DFT results

CsPd5TlTe2 (P4/mmm) / PBEsol / electrical resistivity of a square nanowire 8 nm wide at 300 K (with SOC) 34.4 μΩ-cm
Hg2MgY (Fm-3m, No. 225) / PBEsol / electrical resistivity of a square nanowire 8 nm wide at 300 K (with SOC) 23.7 μΩ-cm
IrPtBa2N2 (Pmmm, No. 47) / PBEsol / electrical resistivity of a square nanowire 8 nm wide at 300 K (with SOC) 6.1 μΩ-cm
AlIr2Mg (Fm-3m, No. 225) / PBEsol / electrical resistivity of a square nanowire 8 nm wide at 300 K (with SOC) 15.8 μΩ-cm
PtLi2H2 (Immm, No. 71) / PBEsol / electrical resistivity of a square nanowire 8 nm wide at 300 K (with SOC) 13.1 μΩ-cm
HgHf3B4 (P-6m2, No. 187) / PBEsol / electrical resistivity of a square nanowire 8 nm wide at 300 K (with SOC) 17.8 μΩ-cm